Task: estimate the PBEsol result for TiO<sub>2</sub> (anatase, 8 f.u. cell, 1 Si in place of Ti) (P-42m symmetry, no external stress, undistorted anatase cell axes, a ≤ b) (remark: not checked against measurements).
Answer: lattice constant a 3.728 Å, lattice constant b 3.728 Å, lattice constant c 9.486 Å and volume per formula unit 32.97 Å³

Q: What does r2SCAN on HSE06 geometries give for a vacancy of O next to a vacancy of Ti in rutile TiO2 (P42/mnm) (charge -1, spin 1/2, about C1 symmetry, nucleus: O with 3 Ti at 1.93 to 2.00 Å, 2.65 Å from the atom with the most spin) (remark: this charge is never the stable one)?
A: The quadrupole coupling eQVzz/h of ¹⁷O is 1.73 MHz and the net spin on the atom (in its Voronoi cell) is 0.024 electrons.

Task: estimate the RPBE//rev-vdW-DF2 result for Al(Me-amd)(CH3) adsorbed on Al/Sc-terminated Al3Sc(111) (Me-amd: N,N'-dimethylacetamidinate) (remark: the same calculation in rev-vdW-DF2 missed its lab check).
Answer: formation energy (against Al(s), CH4(g), NH3(g) and H2(g)) 4.90 eV

Task: estimate the ωB97X-D3(BJ) result for gaseous SiMe3(vinyl)⁺ (doublet, cation of: vinyltrimethylsilane).
Answer: highest Hirshfeld spin population on one methyl ligand 0.20 and Hirshfeld spin population on the vinyl ligand 0.72

Task: estimate the RPBE ΔSCF on r2SCAN+rVV10 geometries result for a C atom (bonded to H, 2 C and Ru; one of 3 alike) of intact adsorbed (2,4-dimethylpentadienyl)(ethylcyclopentadienyl)ruthenium on adsorbate-free W(110) (at a coverage of 0.88/nm²) (remark: not checked against measurements; partly dissociated, with a bond stretched by over 18%).
Answer: core-level C 1s binding-energy shift (relative to C bonded to H, 2 C and Ru in gaseous Ru(EtCp)(dmpd), 1.43, 1.43 and 2.22 Å from its heavy neighbours, after adding the adsorbate-free surface's work function) -0.39 eV

Q: What does optB88-vdW//r2SCAN+rVV10 give for the reaction [C4H7O2]* + HfCl4 → Cl* + [C4H7O2]HfCl3 at a full inhibitor layer of butanoic acid (bound by nPrCOOH + OH* → C4H7O2* + H2O; 3.4 per nm²), less one molecule per cell, on non-crystalline SiO<sub>2</sub> with 4.1 surface OH groups per square nanometer (surface cell area 1.45 nm²) (remark: not checked against measurements; one patch of a glass that a learned potential made; the separated products may be too high; the slab has a lower form)?
A: The reaction energy (from the separated reactants to the separated products) is 0.74 eV.

Q: What does optB88-vdW//rev-vdW-DF2 give for the elementary step TiBr<sub>4</sub>* + * → TiBr<sub>3</sub>* + Br* on Al<sub>3</sub>Ti(110) with Al termination (remark: the same calculation in rev-vdW-DF2 missed its lab check; the program warned about an electronic state; no saddle was found on the path)?
A: The energy of the proposed path's top above the adsorbed reactant is 0.27 eV.

Task: estimate the scalar-relativistic r2SCAN result for an isolated pair of neutral S and Ta atoms (lowest electronic state found, the interaction energy over the bare nuclei's repulsion) (remark: not checked against measurements).
Answer: screening function (0.6 Å apart) 0.0313, screening function (0.7 Å apart) 0.0215 and screening function (0.8 Å apart) 0.0151

Q: What does transition-state theory on ωB97M(2)//PBE0-D3(BJ) give for the gas-phase reaction PH2(nPr) → PH3 + propene (remark: not checked against measurements)?
A: The log10 of the high-pressure rate constant in s⁻¹ (200 °C) is -19.8, the log10 of the high-pressure rate constant in s⁻¹ (300 °C) is -13.9 and the log10 of the high-pressure rate constant in s⁻¹ (400 °C) is -9.8.

Task: estimate the HSE06 result for ruthenium replacing germanium (RuGe) in α-quartz GeO<sub>2</sub> (P3<sub>1</sub>21) (remark: not converged with the cell's size; less sure for a partly filled d or f shell; a charge may not be stable; the carriers may be the host's own; the host's gap may be too narrow).
Answer: transition level above valence band (+3/+2) 0.29 eV and transition level below conduction band (+3/+2) 5.56 eV

Task: estimate the r2SCAN+rVV10 on r2SCAN geometries result for (111) cleavage through a layer of substitutional Ru on Cu sites in Cu (Fm-3m) (1 Ru per 4 primitive in-plane unit cells (planar density 4.52 × 10¹⁴ cm⁻²), electrically neutral cell, fracture plane between layers initially 2.06 Å apart) (remark: not checked against measurements).
Answer: change in the rigid work of separation per Ru atom (from the pure crystal's) 0.35 eV, peak traction (in rigid separation, estimated at r2SCAN's peak opening) 26.7 GPa and relative change in the peak traction (from the pure crystal's, estimated at r2SCAN's peak opening) 11.2 %

Task: estimate the ωB97X-D3(BJ) result for gaseous Rh(Me-amd)⁺ (doublet, cation of: (N,N'-dimethylacetamidinato)rhodium).
Answer: zero-point energy 3.583 eV

Task: estimate the scalar-relativistic CCSD(T) result for a neutral Cr atom interacting with a neutral Ir atom in vacuum (lowest-energy electronic solution found, vs. two non-interacting atoms) (remark: not checked against measurements).
Answer: interaction energy (0.4 Å apart) 4618.9 eV, interaction energy (0.45 Å apart) 3228.3 eV, interaction energy (0.5 Å apart) 2322.0 eV, interaction energy (0.6 Å apart) 1266.5 eV, interaction energy (0.7 Å apart) 700.1 eV and interaction energy (0.8 Å apart) 394.4 eV

Task: estimate the r2SCAN-D4//ωB97X-D3(BJ) result for the dissociation of an isolated H<sub>2</sub>O<sub>2</sub> molecule into HO<sub>2</sub> and H⁻ upon capture of a free electron (parent molecule: hydrogen peroxide) (remark: not checked against measurements).
Answer: thermochemical threshold energy at 0 K 2.73 eV

Task: estimate the HSE06-D3(BJ)//r2SCAN+rVV10 result for the reaction SiHCl3(g) → SiHCl2* + Cl* (dissociative adsorption) at two top atoms that surface each other across a trough (bare Si and bare Si) on Si(110) surface with its remaining dangling bonds terminated by H (1.25 nm² supercell) (remark: not checked against measurements).
Answer: adsorption energy before reaction (negative if bound) -0.45 eV and reaction energy (from the separated reactants to the product) -2.43 eV

Task: estimate the harmonic transition-state theory on r2SCAN+rVV10//rev-vdW-DF2 result for acac* + CH<sub>3</sub>OH* → Hacac* + CH<sub>3</sub>O* on Pt(111) (Hacac: acetylacetone (enol), acac: acetylacetonate) (remark: the same calculation in rev-vdW-DF2 missed its lab check on barriers).
Answer: log10 of the forward rate constant in s⁻¹ (200 °C, per site at unit coverages) 10.7, log10 of the forward rate constant in s⁻¹ (300 °C, per site at unit coverages) 10.9, log10 of the forward rate constant in s⁻¹ (400 °C, per site at unit coverages) 11.0 and log10 of the backward rate constant in s⁻¹ (300 °C, per site at unit coverages) 12.8

Task: estimate the CCSD(T)//ωB97X-D3(BJ) result for the gas-phase ion-pair formation e⁻ + Si(SiH3)Cl3 → Si(SiH3)Cl2⁺ + Cl⁻ + e⁻ (remark: not checked against measurements).
Answer: thermochemical threshold energy at 0 K 8.33 eV

Task: estimate the CCSD(T)//ωB97X-D3(BJ) result for the electron-induced heterolytic cleavage NiHF → NiH⁺ + F⁻ in the gas phase (remark: not checked against measurements).
Answer: thermochemical threshold energy at 0 K 9.63 eV

Task: estimate the r2SCAN result for an O atom (bonded to 2 Ga and 1 Zn; to 1 In, 2 Ga and 1 Zn without the defect; 2.49 Å from the defect) at an O vacancy (charge +2; the missing O was bonded to 2 In and 2 Zn; nearest metals Zn at 2.5 Å, Zn at 2.5 Å, In at 2.5 Å, In at 3.0 Å and Zn at 3.1 Å) in amorphous In-Ga-Zn oxide (In:Ga:Zn = 2:1:3) (remark: not checked against measurements; a learned potential made the glass; without the cell's charged background, about 0.2 eV higher per unit of positive charge; with the core hole its sign may differ).
Answer: initial-state O 1s binding-energy shift (relative to its element's mean in the defect-free film) 0.33 eV and initial-state O 1s binding-energy shift (relative to the same atom without the defect) 0.05 eV

Task: estimate the r2SCAN result for halite-structured AlN with a cation-site Hf occupancy of 8.33% and an anion-site C occupancy of 8.33% (fully relaxed Al<sub>44</sub>Hf<sub>4</sub>C<sub>4</sub>N<sub>44</sub> supercell, one special quasi-random structure) (remark: the same calculation in HSE06 missed its lab check).
Answer: computed band gap (counting any defect levels) 2.56 eV

Task: estimate the B3LYP-D4/C-PCM result for the second intermediate in the aqueous cleavage of the V-O bond of VO(OH)2-OVO(OH)2 (a cluster model of V2O5) by HF with H3O⁺ (3 further explicit waters, etchant at 1 mol/L, its parts already together, a path on which the metal first binds the new group; at this point: with the bond whole and a new group other than water on the metal).
Answer: V-O distance (bond to the leaving group) 2.069 Å, V-F distance (new bond) 1.819 Å and angle between the new bond and the bond to the leaving group 156 degrees

Q: What does LAK on r2SCAN geometries give for an O atom (bonded to 2 In and 1 Ga; 2.74 Å from the defect) at an O vacancy holding one H (charge +1; as H on metal; the missing O was bonded to 3 Ga; nearest metals Ga at 1.8 Å, Ga at 1.8 Å, Ga at 2.2 Å, Ga at 3.5 Å and Ga at 3.9 Å) in In-Ga-O in the amorphous phase (In:Ga at. ratio 1:5) (remark: such values missed their lab check; a learned potential made the glass)?
A: The quadrupole coupling C_Q of ¹⁷O is 5.36 MHz.

Q: What does DD-PBE0 on HSE06 geometries give for interstitial Cu in zinc-blende SiGe (F-43m) (an ordered alloy, charge 0, spin 1/2, about Td symmetry, nucleus: Si with 4 Ge at 2.41 to 2.44 Å and 1 Cu at 2.45 Å, 2.45 Å from the atom with the most spin, mean of 4 alike) (remark: probably depends on the cell's size)?
A: The net spin on the atom (in its Voronoi cell) is 0.019 electrons.

Task: estimate the ωB97M(2)//PBE0-D3(BJ) result for the gas-phase reaction NbMe5 + NH3 → NbMe4(NH2) + CH4 (remark: not checked against measurements; the barrier from the reactants' complex may be much higher).
Answer: activation enthalpy at 298 K (one step, from separated reactants) 41.2 kJ/mol

Q: What does LDA give for Hf<sub>0.5</sub>Zr<sub>0.5</sub>O<sub>2</sub> with the monoclinic P21/c structure, N incorporated on 9.38% of anion sites, O-site vacancies (4.69%) providing charge compensation (fully relaxed Hf<sub>16</sub>Zr<sub>16</sub>O<sub>55</sub>N<sub>6</sub> supercell, one special quasi-random structure) (remark: not checked against measurements)?
A: The shortest edge of the pseudocubic cell is 5.112 Å, the middle edge of the pseudocubic cell is 5.128 Å and the longest edge of the pseudocubic cell is 5.246 Å.

Task: estimate the PBE0-D3(BJ) result for the gas-phase reaction SnMe3(iBu) → SnMe3 + iBu.
Answer: bond dissociation enthalpy at 298 K 268.8 kJ/mol and reaction entropy at 298 K and 1 bar 186 J/(mol K)

Task: estimate the CCSD(T)//ωB97X-D3(BJ) result for the gas-phase dissociative electron attachment e⁻ + GaH(NEtMe) → GaH⁻ + NEtMe (remark: not checked against measurements).
Answer: thermochemical threshold energy at 0 K 1.56 eV

Q: What does LAK on r2SCAN geometries give for P-4m2 Si<sub>3</sub>Ge doped with 1.5×10²¹ cm⁻³ As (4.17% of the Si sites) (ordered alloy, periodic array of neutral dopants, site beside 2 Si and 2 Ge, at the undoped r2SCAN lattice, site symmetry mm2, no spin-orbit coupling) (remark: the same calculation in HSE06 missed its lab check; another form is close in energy, and other methods may prefer it; the sampled k-points may miss some valleys)?
A: The Fermi level above the valence band edge is 1.395 eV, the optical effective mass of the electrons is 0.494 m_e and the unscreened plasma energy is 2.05 eV.

Task: estimate the LAK on r2SCAN geometries result for an O atom (bonded to 2 In and 1 Ga; 2.50 Å from the defect) at interstitial H (charge -1; as H on metal; nearest metals In at 1.8 Å, Ga at 1.9 Å, Ga at 3.2 Å, In at 3.3 Å and Ga at 3.7 Å) in In-Ga-O in the amorphous phase (In:Ga at. ratio 1:2) (remark: such values missed their lab check; a learned potential made the glass; usually not the lowest form at this charge).
Answer: quadrupole coupling C_Q of ¹⁷O 5.61 MHz

Q: What does r2SCAN+rVV10 give for the reaction Zr-O + HCl → Zr-Cl + H-O of one molecule with one Zr-O bond in a-ZrO<sub>2</sub> (at a typical 2.18 Å bond making Zr–O–Zr angles of 102° and 103°, target Zr bonded to 7 O, leaving O to 3 Zr) (remark: a learned potential made the glass; other bonds change too; the molecule splits at another bond first; the attacked bond doesn't fully break)?
A: The zero-point correction to the reaction energy (from the free gas and the empty glass) is 0.16 eV.

Task: estimate the a collision-limit estimate on ωB97M-V//PBE0-D3(BJ) with Lindemann falloff result for the gas-phase reaction CH3CHO → CH3CO + H (remark: not checked against measurements).
Answer: log10 of an upper bound on the rate constant in s⁻¹ (300 °C, in 100 Pa of N2) -17.6

Task: estimate the RPBE//r2SCAN+rVV10 result for the etch step Br2(g) → Br (on 1 Mg) + Br (on 1 O) (Br2 breaking its Br-Br bond) on bare (100)-oriented MgO substrate (cell area 1.41 nm²) (remark: not checked against measurements).
Answer: adsorption energy before reaction (negative if bound) -0.40 eV